Simulation summary

compound, case, method, remark, result
gas-phase dissociative ionization e⁻ + AlMe2(NEt2) → AlMe2⁺ + NEt2 + 2 e⁻, -, CCSD(T)//ωB97X-D3(BJ), not checked against measurements, thermodynamic threshold (T = 0 K) 10.29 eV
"hydroxylated monoclinic ZrO2(-111), with 4.5 bridging OH per nm²", "C atom (bonded to 3 H and C; one of 3 alike) of intact adsorbed (3-aminopropyl)triethoxysilane, coverage 0.75 per nm²", PBEsol ΔSCF on r2SCAN+rVV10 geometries, "its lab check passed, but had no case like this; a bond of the surface opens", "C 1s binding energy (referenced to the vacuum level of the adsorbate-free surface, calibrated to one measured line) 289.94 eV"